Simulation summary

r2SCAN+rVV10 gives the reaction O-H* + O-Pd(hfac)* → (O)2Pd* + Hhfac (later ligand exchange; following O-H* + Pd(hfac)2 → O-Pd(hfac)* + Hhfac; the grafted Pd is bonded to one O and one OH of the surface) on OH-terminated amorphous SiO2 (4.1 OH nm⁻²) (computational cell spanning 1.45 nm^2) (remark: may be largely strain; one patch of a glass that a learned potential made) a zero-point correction to the reaction energy (to the separated products) of -0.04 eV.
r2SCAN+rVV10 gives the reaction BCl3 → BCl2* + Cl* (dissociative adsorption) on bare α-Al2O3(0001) (1.37 nm² cell) (remark: the product has a lower form) a zero-point correction to the reaction energy (from the separated reactants to the product) of 0.02 eV.
r2SCAN+rVV10 predicts that the reaction SiCl3* → SiCl2* + Cl* (further dissociation; following Si2Cl6 → SiCl3* + SiCl3*; the grafted Si is bonded to one Ge of the surface; SiCl3 = trichlorosilyl) on bare Ge(100) showing the p(2×2) buckled-dimer structure (1.28 nm² simulation cell) has a zero-point correction to the reaction energy of -0.01 eV.
r2SCAN+rVV10 predicts that the reaction N-H* + N-Ti(OiPr)3* → (N)2Ti(OiPr)2* + iPrOH (later ligand exchange; following N-H* + Ti(OiPr)4 → N-Ti(OiPr)3* + iPrOH; the grafted Ti is bonded to one NH of the surface) on β-Si3N4(0001) (NH2: 6.0/nm², NH: 6.0/nm²) (computational cell spanning 1.50 nm^2) (remark: may be largely strain) has a zero-point correction to the reaction energy (to the separated products) of -0.03 eV.
r2SCAN+rVV10 predicts that the ligand transfer F* + SiCl2(CH3)2 → Cl* + SiFCl(CH3)2, which hands Cl to a top Ga atom (originally bonded to 3 F and 2 O) on fluorinated beta-Ga2O3(010), 11.6 F/nm² (in-plane supercell area: 1.37 nm2) (remark: the ligand ends on another atom; the surface is metastable, as it has a lower form) has a zero-point correction to the reaction energy (from the separated reactants to the separated products) of 0.01 eV.